Simulation summary

Q: What does MACE-MPA-0 (machine-learned potential) give for ordered Sn1.25Ge0.75Pb (P3m1)?
A: The single-crystal elastic constant C44 is 6.48 GPa, the Poisson's ratio (Hill) is 0.405, the polycrystalline longitudinal sound velocity is 2.627 km s⁻¹, the S-wave velocity of the polycrystalline material is 1.052 km s⁻¹ and the θ_D from the mean sound velocity is 109.2 K.